DFT results

## CsRhSe2 (space group P-3m1), neutral Cs vacancy, 36-atom cell
DFT-r2SCAN results
mean outward displacement of first-shell atoms from the defect site: -0.056 angstrom
displacement d_max of the most displaced host atom: 0.158 angstrom

## Pt5Au (110) (space group P4/mmm), t_film = 9.9 Å
HISS results
remark: doubtful: it includes the strain energy of another functional's geometry
surface energy: 1.94 J m⁻²

## Ti2CSb (11-20) (space group R-3m), t_film = 8.0 Å
rev-vdW-DF2 results
remark: doubtful: it includes the strain energy of another functional's geometry
surface energy: 1.83 J m⁻²

## Ca6Pt5Ag (010) (space group Cmmm), t_film = 22.0 Å
DFT-PBEsol results
calculated Eg: 0.00 eV

## LaAuS2 (010) (space group C2/m), t_film = 4.6 Å
DFT-r2SCAN results
ionization potential (IP): 5.78 eV

## Ba2Ag2Se3 (space group P-1), V_Se[0] defect (3-fold site), 28 atoms/cell
DFT-r2SCAN results
mean outward displacement of first-shell atoms from the defect site: -0.450 angstrom
displacement d_max of the most displaced host atom: 1.319 angstrom

## BiIn3S6 (010) (space group P2_1/m), t_film = 7.7 Å
DFT-PBEsol results
electron affinity χ: 4.77 eV

## VCo4Ga3 (space group I4/mmm)
DFT-PBEsol results
B0: 210 GPa

## ScHfRuCo (110) (space group F-43m), t_film = 4.4 Å
r2SCAN+rVV10 results
surface energy: 2.31 J m⁻²

## Mo2Co2Ni3Si8 (space group R3m), As_Si defect (site 6 of 8), on 1 of 24 sublattice sites
DFT-PBEsol results
DOS within ~0.4 eV of EF: 0.460 states/eV per atom

## BaCaMgZn (space group F-43m), neutral Mg vacancy, 32-atom cell
r2SCAN+SOC results
DOS within ~0.4 eV of EF: 0.843 states/eV per atom

## ZrSnS4 (100) (space group P2_1), t_film = 6.2 Å
DFT-r2SCAN results
surface energy: 0.20 J m⁻²

## Mo4BSi (101) (space group P4/mcc), t_film = 9.2 Å
DFT-r2SCAN results
surface energy: 2.66 J m⁻²

## Co5B2Si (space group Fmmm), Fe_Co defect (3-fold site), on 1 of 20 sublattice sites
DFT-HSE06 results
remark: doubtful: the cells may be in different spin or electronic states, so their differences needn't come from the stated change
DOS within ~0.4 eV of EF: 0.139 states/eV per atom
spin polarization around the Fermi energy: 35.23 %
total spin moment ms of the cell: 29 μB
maximum site-projected spin moment: 2.721 μB

## Y2ZrP3 (100) (space group I4/mmm), t_film = 3.9 Å
HSEsol+SOC results
remark: doubtful: it includes the strain energy of another functional's geometry
surface energy: 1.47 J m⁻²

## InGa2 (space group Fd-3m), Pb_In defect, on 1 of 8 sublattice sites
DFT-r2SCAN results
remark: doubtful
DOS within ~0.4 eV of EF: 0.458 states/eV per atom

## Fe16Al15Pt (space group Fm-3m)
DFT-HSE06 results
DOS within ~0.4 eV of EF: 0.274 states/eV per atom
spin polarization around the Fermi energy: -35.28 %
maximum site-projected spin moment: 2.127 μB

## Zr2Ge, (100) thin film, ~10 Å thick
DFT-r2SCAN results
vacuum work function: 3.67 eV

## Rb2LiCrI6 (space group P-3m1)
DFT (LDA) results
net magnetization: 0.30 Bohr magnetons per atom

## Li5CrCl8 (space group Cmmm), V_Cl[0] defect (next to 5 Li), 28 atoms/cell
DFT (LDA) results
total spin moment ms of the cell: 7 μB
maximum site-projected spin moment: 3.303 μB

## Sr3Cu2Ge3 (space group Cmcm), V_Sr[0] defect (9-fold site), 32 atoms/cell
DFT-PBEsol results
remark: doubtful: it relaxed to a cell whose proportions differ from the given one's by over 8%
DOS within ~0.4 eV of EF: 0.484 states/eV per atom

## Hf3ZrTaS10 (space group P3m1), V_S[0] defect (site 5 of 10), supercell size: 45 atoms, reference: pure elements
DFT-PBEsol results
remark: doubtful: it includes the strain energy of another functional's geometry
energy of formation: 3.15 eV

## ordered Sn0.4Ge0.6 (space group C2/m)
DFT-HSE06 results
DOS within ~0.4 eV of EF: 0.051 states/eV per atom

## CsAu2F7 (001) (space group C2/c), t_film = 9.4 Å
DFT-r2SCAN results
electron affinity χ: 5.71 eV